DFT results

Cs$_{2}$NaMoBr$_{6}$ (Fm-3m, No. 225) | r²SCAN+U+rVV10 with independent particles and r²SCAN+U+rVV10's gap, where absorption reaches 1 per μm (remark: 0.63 eV above the gap) | absorption onset (α = 1 μm⁻¹) 3.58 eV
HgF2 (Fm-3m) | r²SCAN+rVV10 | formation enthalpy -1.65 eV per atom [observed: formation enthalpy -405 kJ/mol (298 K)]
Rb$_{2}$BaBr$_{4}$ (I-42d, No. 122) | full matrix elements in PBEsol, on HSE06's bands | electron mobility calculated with full electron–phonon matrix elements 36 cm² V⁻¹ s⁻¹ | full-matrix-element hole mobility 1 cm² V⁻¹ s⁻¹
BaSi4O9 (P321) | Boltzmann equation in the hybrid HSE06 | ratio of coherences' conductivity κ$_{C}$ to total lattice thermal conductivity at 300 K (Boltzmann equation, HSE06) 11.04 % | κ$_{lat}$ anisotropy (most conductive over least conductive direction) at T = 300 K in HSE06 3.44 | phonon thermal conductivity κ$_{ph}$ at 300 K in the direction of poorest heat conduction, calculated with HSE06 3.31 W/(m K) | mean relative phonon linewidth at 300 K (HSE06) 0.8 %
Nb6InSb (Pm-3), (110) surface | r²SCAN | γ$_{surf}$ 2.06 J m⁻²
Ti3W2 (P42/mnm) | r²SCAN+rVV10 | net magnetization 0.00 μB per atom
Th$_{2}$Hg (I4/mcm, No. 140), (211) surface | r²SCAN+rVV10 | γ$_{surf}$ 1.30 J m⁻²
ordered AlSb$_{0.75}$As$_{0.25}$ (I-42m, No. 121) | Boltzmann equation in r²SCAN+rVV10 | r2SCAN BTE coherent share of κ$_{lat}$ at 300 K 0.00 % | κ$_{L}$,max/κ$_{L}$,min at 300 K (r2SCAN, BTE) 1.13 | lowest principal lattice thermal conductivity at 300 K from the phonon Boltzmann equation with r2SCAN force constants 36.36 W/(m K) | r2SCAN BTE mode-averaged phonon linewidth normalized by frequency at 300 K 0.20 % | average lattice thermal conductivity at 300 K (r2SCAN+rVV10) 39.5 W/(m K)
Zr$_{4}$ON (P-3m1, No. 164) | r²SCAN | calculated energy gap 0.00 eV
SrRhBi2 (Immm), (105) surface | r²SCAN+rVV10 (remark: perhaps lowered by a distortion) | γ$_{surf}$ 0.65 J m⁻²
AlVMoO$_{7}$ (Pnma, No. 62) | r²SCAN | average screening-induced shift of the oxygen 1s level 1.59 eV
RbNbTeO$_{6}$ (Imma, No. 74) | HSE | calculated energy gap 4.08 eV
Y4ZnTe3 (Cmmm), (201) surface | r²SCAN+rVV10 | γ$_{surf}$ 0.71 J m⁻²
Mg2GaPN4 (Pc), temperature: 300 | r²SCAN | lattice thermal conductivity κ$_{L}$ in the c direction at 300 K from the phonon BTE with the r2SCAN functional 43.63 W/(m K)
Y$_{3}$Cu$_{3}$Sb$_{4}$ (I-43d, No. 220) | GGA-PBEsol | elastic shear modulus 59 GPa | Young's modulus 144 GPa
Pr12MgNi6 (Im-3) | isotropic Eliashberg theory in r²SCAN | isotropic Eliashberg T$_{c}$ (r2SCAN, SOC-corrected where applicable) 1.5 K
delafossite AgAlO$_{2}$ (R-3m, No. 166) | r²SCAN | ρ 6.29 g/cm³ | energy relative to the most stable decomposition products -59 meV atom⁻¹ | energy of cohesion 5.22 eV per atom
ordered CdTe$_{0.75}$Se$_{0.25}$ (P-43m, No. 215) | AMSET without the carriers' screening of phonons (r²SCAN's bands fitted to HSE06's, with spin-orbit coupling) | POP share of the total hole scattering rate at 600 K (pure crystal) 94 % | p-type power factor anisotropy at 600 K (AMSET, best-axis peak over worst-axis value at the same doping) 1.0 | peak thermoelectric power factor (PF) for holes along the most favorable axis calculated with AMSET at 600 K 10.0 μW/(cm K²) | electrical conductivity σ computed with AMSET for 10¹⁹ cm⁻³ hole doping at 600 K 28 S/cm | AMSET-calculated mobility at 600 K for a hole concentration of 10¹⁹ cm⁻³ 18 cm² V⁻¹ s⁻¹
C$_{8}$N$_{2}$F$_{4}$ (P2$_{1}$2$_{1}$2$_{1}$, No. 19), (112) surface | r²SCAN+rVV10 | γ$_{surf}$ 0.17 J m⁻²
Sr2NiSi (P21/m) | r²SCAN | principal plasma energy ratio ħω_p,mid/ħω_p,max 0.39 | flat-surface absorptance averaged over the solar spectrum 56 % | light transmittance τ$_{v}$ of a layer of thickness 200 nm under daylight illumination 0.00 % | −Re(ε)/Im(ε) at a wavelength of 555 nm 0.00 | reflectivity R(λ = 555 nm) 37 % | difference in reflectivity between polarization directions at a wavelength of 555 nm 3 points
BiAl(BO3)2 (R-3) | r²SCAN0 | calculated smallest direct band-gap energy E$_{g}$,dir 6.91 eV | ρ 5.86 g/cm³ | energy relative to the most stable decomposition products 15 meV atom⁻¹
ZnHfN$_{2}$ (P3m1, No. 156) | r²SCAN+rVV10 | mean atomic volume 11.9 Å^3/atom
Mg$_{2}$Ir$_{6}$B (Fm-3m, No. 225) | a calculation of the electrons' pair interaction (RPA screening on LDA's bands, with Morel-Anderson retardation) | renormalised Coulomb pseudopotential (phonon energy 25 meV) 0.12
Y$_{2}$Ge$_{5}$ (Pmmn, No. 59) | r²SCAN, from the Fermi surface | mean plasma frequency 4.89 eV
Ga$_{4}$SnSe$_{7}$ (Pc, No. 7) | AMSET without the carriers' screening of phonons (r²SCAN's bands fitted to HSE06's, with spin-orbit coupling) | AMSET-calculated hole mobility μ$_{h}$ at 900 K 1 cm² V⁻¹ s⁻¹ | p-type PF_max (AMSET, 900 K) 1.4 μW/(cm K²) | thermoelectric power from AMSET for 10¹⁹ holes/cm³ at 900 K 536 μV K⁻¹ | peak p-type ZT at 900 K with an assumed lattice thermal conductivity 0.12 | second-best-axis μ$_{p}$ at 900 K computed with AMSET 0.0 cm² V⁻¹ s⁻¹ | 1/τ$_{POP}$ (holes, pure crystal, 900 K) 934.4 per ps
Y2Te3 (Fddd) | r²SCAN+rVV10 | net magnetization 0.00 μB per atom
BeAl$_{2}$SiN$_{4}$ (Pmn2$_{1}$, No. 31) | r²SCAN | calculated energy gap 5.69 eV
CaGeN (P-3m1, No. 164), temperature: 300, grain: 20 | r²SCAN | four-phonon (4ph) share of scattering among the phonons responsible for heat transport at 300 K from the Peierls–Boltzmann equation in r2SCAN 4.6 % | κ-weighted median phonon MFP (r2SCAN, BTE, 300 K) 54.1 nm
LaHTe (P-6m2, No. 187) | r²SCAN | bulk modulus B 64 GPa
Zr$_{6}$MoZn$_{5}$ (Cmmm, No. 65) | r²SCAN | bulk modulus B 119 GPa
B2 FeRh | r²SCAN | absorption length at 30.4 nm (TDDFT) 13.0 nm | absorption length at 58.4 nm (TDDFT) 6.6 nm | TDDFT reflectance at 30.4 nm 1.48 % | TDDFT reflectance at 58.4 nm 14.0 %
DyTiFe$_{5}$Co$_{6}$ (Imm2, No. 44) | r²SCAN | elastic shear modulus 64 GPa | Young's modulus 170 GPa